Computed values

Crystal; System; Method; Remark; Result
Rb–Au pair (neutral atoms, isolated); lowest electronic state found, spin-unrestricted; scalar-relativistic CCSD(T); unlike r2SCAN's; "net number of unpaired spins at a separation of 0.6 Å 0.00; net number of unpaired spins at a separation of 0.7 Å 0.00"
Ar–Sb pair (neutral atoms, isolated); lowest electronic state found, spin-unrestricted; scalar-relativistic r2SCAN; -; "net number of unpaired spins at a separation of 0.25 Å 1; net number of unpaired spins at a separation of 0.3 Å 1; net number of unpaired spins at a separation of 0.35 Å 1; net number of unpaired spins at a separation of 0.4 Å 1; net number of unpaired spins at a separation of 0.45 Å 1; net number of unpaired spins at a separation of 0.5 Å 3"
an isolated pair of neutral La and Bi atoms; lowest electronic state found, spin-unrestricted; scalar-relativistic r2SCAN; -; "net number of unpaired spins at a separation of 1.6 Å 2; net number of unpaired spins at a separation of 1.8 Å 2; net number of unpaired spins at a separation of 2 Å 2; net number of unpaired spins at a separation of 2.2 Å 2; net number of unpaired spins at a separation of 2.4 Å 0.00; net number of unpaired spins at a separation of 2.6 Å 0.00"
an isolated pair of neutral Ca and V atoms; lowest electronic state found, spin-unrestricted; scalar-relativistic CCSD(T); unlike r2SCAN's; net number of unpaired spins at a separation of 1.3 Å 1
an isolated pair of neutral F and Sc atoms; lowest electronic state found, spin-unrestricted; scalar-relativistic r2SCAN; -; "net number of unpaired spins at a separation of 0.4 Å 2; net number of unpaired spins at a separation of 0.45 Å 2; net number of unpaired spins at a separation of 0.6 Å 2; net number of unpaired spins at a separation of 0.7 Å 2; net number of unpaired spins at a separation of 0.8 Å 2; net number of unpaired spins at a separation of 0.9 Å 2"
P–Sr pair (neutral atoms, isolated); lowest electronic state found, spin-unrestricted; scalar-relativistic Hartree-Fock; unlike r2SCAN's; "net number of unpaired spins at a separation of 0.6 Å 3; net number of unpaired spins at a separation of 0.9 Å 3"
Mg–Y pair (neutral atoms, isolated); lowest electronic state found, spin-unrestricted; scalar-relativistic Hartree-Fock; unlike r2SCAN's; "net number of unpaired spins at a separation of 0.7 Å 5; net number of unpaired spins at a separation of 0.8 Å 5; net number of unpaired spins at a separation of 0.9 Å 5; net number of unpaired spins at a separation of 1 Å 5; net number of unpaired spins at a separation of 1.1 Å 5; net number of unpaired spins at a separation of 1.6 Å 1"
Ca–Ta pair (neutral atoms, isolated); lowest electronic state found, spin-unrestricted; scalar-relativistic Hartree-Fock; unlike r2SCAN's; "net number of unpaired spins at a separation of 1 Å 3; net number of unpaired spins at a separation of 1.3 Å 5; net number of unpaired spins at a separation of 1.4 Å 5; net number of unpaired spins at a separation of 1.5 Å 5; net number of unpaired spins at a separation of 1.6 Å 5"
Ga–Sr pair (neutral atoms, isolated); lowest electronic state found, spin-unrestricted; scalar-relativistic r2SCAN; -; "net number of unpaired spins at a separation of 1.2 Å 1; net number of unpaired spins at a separation of 1.3 Å 1; net number of unpaired spins at a separation of 1.4 Å 1; net number of unpaired spins at a separation of 1.5 Å 1; net number of unpaired spins at a separation of 1.6 Å 1; net number of unpaired spins at a separation of 1.8 Å 3"
I–Cs pair (neutral atoms, isolated); lowest electronic state found, spin-unrestricted; scalar-relativistic CCSD(T); unlike r2SCAN's; "net number of unpaired spins at a separation of 0.8 Å 6; net number of unpaired spins at a separation of 1.6 Å 0.00"
Ru–Cs pair (neutral atoms, isolated); lowest electronic state found, spin-unrestricted; scalar-relativistic MP2; unlike r2SCAN's; net number of unpaired spins at a separation of 2.4 Å 1
As–Sn pair (neutral atoms, isolated); lowest electronic state found, spin-unrestricted; scalar-relativistic r2SCAN; -; "net number of unpaired spins at a separation of 1.4 Å 1; net number of unpaired spins at a separation of 1.5 Å 1; net number of unpaired spins at a separation of 1.6 Å 1; net number of unpaired spins at a separation of 1.8 Å 1; net number of unpaired spins at a separation of 2 Å 1; net number of unpaired spins at a separation of 2.2 Å 1"
W–Au pair (neutral atoms, isolated); lowest electronic state found, spin-unrestricted; scalar-relativistic ωB97M-V; unlike r2SCAN's; "net number of unpaired spins at a separation of 1.4 Å 3; net number of unpaired spins at a separation of 1.5 Å 3; net number of unpaired spins at a separation of 1.6 Å 3"
Li–Ge pair (neutral atoms, isolated); lowest electronic state found, spin-unrestricted; scalar-relativistic r2SCAN; -; "net number of unpaired spins at a separation of 0.7 Å 1; net number of unpaired spins at a separation of 0.8 Å 1; net number of unpaired spins at a separation of 0.9 Å 1; net number of unpaired spins at a separation of 1 Å 1; net number of unpaired spins at a separation of 1.1 Å 1; net number of unpaired spins at a separation of 1.2 Å 1"
Be–Sr pair (neutral atoms, isolated); lowest electronic state found, spin-unrestricted; scalar-relativistic MP2; unlike r2SCAN's; net number of unpaired spins at a separation of 0.3 Å 2
an isolated pair of neutral Al and W atoms; lowest electronic state found, spin-unrestricted; scalar-relativistic CCSD(T); unlike r2SCAN's; "net number of unpaired spins at a separation of 0.6 Å 3; net number of unpaired spins at a separation of 0.7 Å 3; net number of unpaired spins at a separation of 1.1 Å 1"